With TM, we obtain for Sn<sub>3</sub>PtS<sub>8</sub> (R-3m, #166) a computed smallest direct gap of 1.458 eV.
With HSE06 hybrid DFT, we obtain for SrGeF<sub>6</sub>(11-20) (R-3m, #166) (10.7 Å slab) a computed smallest direct gap of 8.274 eV.